{"formula": "wurtz-stannite Cu₂MgSiS₄", "case": "substitutional Mo impurity at the Mg site, 1 in 4", "xc": "GAM", "ΔE_sub [eV]": 4.24}
{"formula": "Ga3AlBAs5", "sg": "Imm2", "case": "(100) surface, 7.7 Å film", "xc": "DFT-PBEsol", "calculated bandgap [eV]": 0.21}
{"formula": "Mo₃Nb₂Ta(010) slab", "sg": "Cmm2, orthorhombic", "case": "11.4 Å film", "xc": "DFT-PBEsol", "density of states within about 0.2 eV of the Fermi energy [states/eV per atom]": 0.887}
{"formula": "Bi₅SbS₂Te₇", "sg": "Cm, monoclinic", "case": "ultrathin sheet, 2 layers", "xc": "HISS", "effective mass of electrons [mₑ]": 0.18}
{"formula": "PtCo₂Ni₂Fe₁₁", "sg": "Pmmm, orthorhombic", "case": "far pair", "xc": "DFT-r2SCAN", "density of states within about 0.4 eV of the Fermi energy [states/eV per atom]": 0.662, "spin polarisation in the vicinity of the Fermi level [%]": -58.25, "net spin magnetic moment per cell [Bohr magnetons]": 37.74, "maximum atom-resolved spin moment [Bohr magnetons]": 3.083}
{"formula": "Co₂NdP₂(100) slab", "sg": "I4/mmm, tetragonal", "case": "7.6 Å film", "xc": "DFT-PBEsol", "work function φ [eV]": 3.93}
{"formula": "B11 AgTi(101) slab", "case": "10.8 Å film", "xc": "DFT-PBEsol", "work function φ [eV]": 4.21}
{"formula": "AuCo₂Se₄", "sg": "I4₁/amd, tetragonal", "case": "substitutional Te impurity at the Se site, 1 in 16", "xc": "DFT-r2SCAN", "density of states within about 0.4 eV of the Fermi energy [states/eV per atom]": 0.401}
{"formula": "AgCaF₄", "sg": "C2/c, monoclinic", "case": "neutral native F interstitial, 24-atom cell", "xc": "MS0", "net spin magnetic moment per cell [Bohr magnetons]": 1, "maximum atom-resolved spin moment [Bohr magnetons]": 0.611}
{"formula": "Pd₅Mg", "sg": "R32, rhombohedral", "case": "substitutional Au impurity at the Pd site (next to 2 Mg and 10 Pd), 1 in 20", "xc": "DFT-PBEsol", "ΔE_sub [eV]": -0.22}
{"formula": "MgTe", "sg": "R3̄m, rhombohedral", "case": "neutral F in an interstitial position, 28-atom cell, Mg-rich", "xc": "rVV10", "E_f [eV]": -3.22}
{"formula": "wolframite-type ScTaO4", "sg": "P2/c", "xc": "SevenNet-0 (machine-learned potential)", "E_f [eV atom⁻¹]": -3.24}
{"formula": "Bi₄AuPd", "sg": "P2₁/c, monoclinic", "xc": "r²SCAN-L", "density of states within about 0.4 eV of the Fermi energy [states/eV per atom]": 0.482}
{"formula": "Mg6RhAg", "sg": "C2/m", "case": "In substituting for Mg (13-fold site), 1 in 24", "xc": "HISS", "density of states within about 0.4 eV of the Fermi energy [states/eV per atom]": 0.252}
{"formula": "TiBaO₃", "sg": "C222₁, orthorhombic", "case": "substitutional Lu impurity at the Ba site (site 1 of 2), 1 in 6", "xc": "MACE-MPA-0 (machine-learned potential)", "ΔE_sub [eV]": -0.08}
{"formula": "PbTi2SnO6", "sg": "Amm2", "case": "Mn substituting for Ti, 1 in 8", "xc": "BLYP+U", "net spin magnetic moment per cell [Bohr magnetons]": 3.001, "maximum atom-resolved spin moment [Bohr magnetons]": 2.863}